We ran r²SCANh on CaSnO3 (space group Pnma) and found that its electronic permittivity is 3.75, its lowest optical vibration at Γ is 105 cm⁻¹ and its highest vibration at Γ, with the longitudinal shift is 746 cm⁻¹.
When AgAlTe2 (space group I-42d, tetragonal) is calculated with HSEsol, the electronic permittivity is 7.31, the lowest optical vibration at Γ is 35 cm⁻¹ and the highest vibration at Γ, with the longitudinal shift is 339 cm⁻¹.
We ran r2SCAN meta-GGA on Ba3Ge2As4 (space group P21/c, monoclinic) and found that its electronic permittivity is 10.23.
When CaY2O4 (space group Fd-3m, cubic) is calculated with PBE0, the electronic permittivity is 3.28, the lowest optical vibration at Γ is 97 cm⁻¹ and the highest vibration at Γ, with the longitudinal shift is 595 cm⁻¹.